Computed values

| Compound | System | Method | Remark | Result |
|---|---|---|---|---|
| NiCl2 + BH3 → NiHCl + BH2Cl (gas-phase ligand exchange) | - | PW6B95-D3(BJ)//ωB97X-D3(BJ) | not checked against measurements | enthalpy of reaction at 298 K 46.9 kJ mol⁻¹ |
| bare AlN(10-10) | band of the symmetric C-H stretch of CH3 bonded to Al and Si (one mode per cell) at the reacting site after the step SiMe3(NMe2) → SiMe3* + NMe2*, simulation cell of 0.9 nm² | r2SCAN+rVV10 | not checked against measurements; the product may have lower forms | infrared intensity I⊥ (per cell, field perpendicular to the surface plane) 2.8 km/mol |
| HfO2(-111) (monoclinic, hydroxylated, terminal OH 2.3/nm², bridging OH 2.3/nm²) | band of the Hf-O stretch of OH bonded to Hf (mixed with the torsion of OH bonded to Hf; 3 modes per cell), simulation cell of 1.3 nm² | rev-vdW-DF2 | - | average interatomic distance in the bonds that stretch 2.050 Å |
| gas-phase dissociative electron attachment e⁻ + CH2NHMe → MeN=CH2 + H⁻ | parent molecule: methylaminomethyl radical | PBE0-D3(BJ)//ωB97X-D3(BJ) | not checked against measurements | 0 K thermochemical limit for the reaction 1.03 eV |